With HSEsol, we obtain for the (S_N + Cd_Ga) complex in wurtzite gallium nitride (space group P63mc) (lowest-energy structure taken separately for each charge) (remark: not checked against measurements) a transition level ε(0/1+) measured from the VBM of 0.09 eV, a pressure derivative of the (+1/0) level position above the valence-band maximum of -1 meV/GPa and a pressure coefficient of E_C − ε(+1/0) of 38 meV/GPa.
Calculations on the surface step Si2H6* → SiH3SiH2* + H* on the Ni termination of δ-Ni2Si(100) (cell axes b < a < c) covered beforehand with 2.9 CH2CHCH2 per nm² (supercell area of 1.05 nm²) with RPBE//rev-vdW-DF2 (remark: not checked against measurements; the layer rearranges into a higher form than its reference, and a lower one may exist; it may split as it lands; an adsorbate has partly split) yield a reaction energy with each species adsorbed separately of -0.16 eV.